{"formula": "Cs₂LuP₂S₇", "sg": "C2, no. 5", "xc": "r²SCAN+rVV10", "average atomic basin volume of cesium from Bader analysis [Å^3]": 36.8, "average atomic basin volume of lutetium from Bader analysis [Å^3]": 14.4, "average atomic basin volume of phosphorus from Bader analysis [Å^3]": 10.3, "average atomic basin volume of sulfur from Bader analysis [Å^3]": 29.9}
{"formula": "Ta4N5", "sg": "I4/m", "xc": "r²SCAN", "average atomic basin volume of tantalum from Bader analysis [Å^3]": 10.4, "average atomic basin volume of nitrogen from Bader analysis [Å^3]": 11.7}
{"formula": "Ag6Ga5Al", "sg": "C2/m", "xc": "r²SCAN", "average atomic basin volume of silver from Bader analysis [Å^3]": 18.2, "average atomic basin volume of gallium from Bader analysis [Å^3]": 16.4, "average atomic basin volume of aluminum from Bader analysis [Å^3]": 12.2}
{"formula": "C₂₆H₂₂N₄O₂", "sg": "P1̄, no. 2", "xc": "r²SCAN+rVV10", "average atomic basin volume of carbon from Bader analysis [Å^3]": 10.4, "average atomic basin volume of hydrogen from Bader analysis [Å^3]": 5.6, "average atomic basin volume of oxygen from Bader analysis [Å^3]": 17.1, "average atomic basin volume of nitrogen from Bader analysis [Å^3]": 16.1}
{"formula": "NaMn(CN)3", "sg": "R-3", "xc": "r²SCAN", "average atomic basin volume of sodium from Bader analysis [Å^3]": 9.3, "average atomic basin volume of manganese from Bader analysis [Å^3]": 8.9, "average atomic basin volume of carbon from Bader analysis [Å^3]": 11.3, "average atomic basin volume of nitrogen from Bader analysis [Å^3]": 20.1}
{"formula": "ScMnGa", "sg": "P6₃/mmc, no. 194", "xc": "r²SCAN", "average atomic basin volume of scandium from Bader analysis [Å^3]": 11.9, "average atomic basin volume of manganese from Bader analysis [Å^3]": 17.6, "average atomic basin volume of gallium from Bader analysis [Å^3]": 23.4}
{"formula": "LaNiAl₃", "sg": "I4mm, no. 107", "xc": "r²SCAN", "average atomic basin volume of lanthanum from Bader analysis [Å^3]": 22.3, "average atomic basin volume of nickel from Bader analysis [Å^3]": 26.5, "average atomic basin volume of aluminum from Bader analysis [Å^3]": 15.8}
{"formula": "Sb2OS2", "sg": "P4/nmm", "xc": "r²SCAN+rVV10", "average atomic basin volume of antimony from Bader analysis [Å^3]": 18.8, "average atomic basin volume of oxygen from Bader analysis [Å^3]": 11.5, "average atomic basin volume of sulfur from Bader analysis [Å^3]": 25.2}
{"formula": "NH4CH2NS2", "sg": "Pca21", "xc": "r²SCAN+rVV10", "average atomic basin volume of carbon from Bader analysis [Å^3]": 8.7, "average atomic basin volume of hydrogen from Bader analysis [Å^3]": 3.0, "average atomic basin volume of nitrogen from Bader analysis [Å^3]": 15.8, "average atomic basin volume of sulfur from Bader analysis [Å^3]": 30.0}
{"formula": "Mg₂MnO₃", "sg": "Immm, no. 71", "xc": "r²SCAN+U", "average atomic basin volume of magnesium from Bader analysis [Å^3]": 4.6, "average atomic basin volume of manganese from Bader analysis [Å^3]": 9.2, "average atomic basin volume of oxygen from Bader analysis [Å^3]": 13.7}
{"formula": "Ag₂Sn₃I₈", "sg": "C2/m, no. 12", "xc": "r²SCAN+rVV10", "average atomic basin volume of silver from Bader analysis [Å^3]": 23.8, "average atomic basin volume of tin from Bader analysis [Å^3]": 25.2, "average atomic basin volume of iodine from Bader analysis [Å^3]": 46.8}
{"formula": "Sr₅Ga₂Ge", "sg": "I4/mcm, no. 140", "xc": "r²SCAN", "average atomic basin volume of strontium from Bader analysis [Å^3]": 25.0, "average atomic basin volume of gallium from Bader analysis [Å^3]": 42.5, "average atomic basin volume of germanium from Bader analysis [Å^3]": 62.3}
{"formula": "freieslebenite AgPbSbS₃", "xc": "r²SCAN", "average atomic basin volume of silver from Bader analysis [Å^3]": 21.0, "average atomic basin volume of lead from Bader analysis [Å^3]": 24.9, "average atomic basin volume of antimony from Bader analysis [Å^3]": 24.0, "average atomic basin volume of sulfur from Bader analysis [Å^3]": 26.1}
{"formula": "Sn₂Sb₂Te₅", "sg": "P3̄m1, no. 164", "xc": "r²SCAN+rVV10", "average atomic basin volume of tin from Bader analysis [Å^3]": 26.5, "average atomic basin volume of antimony from Bader analysis [Å^3]": 26.4, "average atomic basin volume of tellurium from Bader analysis [Å^3]": 37.5}
{"formula": "double perovskite Ba₂ScTaO₆", "xc": "r²SCAN", "average atomic basin volume of barium from Bader analysis [Å^3]": 21.6, "average atomic basin volume of scandium from Bader analysis [Å^3]": 8.3, "average atomic basin volume of tantalum from Bader analysis [Å^3]": 8.9, "average atomic basin volume of oxygen from Bader analysis [Å^3]": 13.2}
{"formula": "La₃ZnGa₃Ge₂", "sg": "P6̄2m, no. 189", "xc": "r²SCAN", "average atomic basin volume of lanthanum from Bader analysis [Å^3]": 23.1, "average atomic basin volume of zinc from Bader analysis [Å^3]": 17.8, "average atomic basin volume of gallium from Bader analysis [Å^3]": 22.0, "average atomic basin volume of germanium from Bader analysis [Å^3]": 26.9}